First-principles data

Within DFT-r2SCAN, Sc4GeAsS2 (P2/m) is found to have a 4s orbital population per As atom (occupied states) of 1.6, a centre of gravity of the occupied As 4s states with respect to the Fermi energy of -11.49 eV, a 4p orbital population per As atom (occupied states) of 4.1, a centre of gravity of the occupied As 4p states with respect to the Fermi energy of -3.27 eV, a 3p orbital population per S atom (occupied states) of 4.8 and a centre of gravity of the occupied S 3p states with respect to the Fermi energy of -5.13 eV. Within DFT-r2SCAN, BaPd8O16 (Pc) is found to have a 5p orbital population per Ba atom (occupied states) of 5.9, a centre of gravity of the occupied Ba 5p states with respect to the Fermi energy of -12.43 eV, a 4d orbital population per Pd atom (occupied states) of 7.9, a centre of gravity of the occupied Pd 4d states with respect to the Fermi energy of -4.71 eV, a 2p orbital population per O atom (occupied states) of 4.8 and a centre of gravity of the occupied O 2p states with respect to the Fermi energy of -4.56 eV.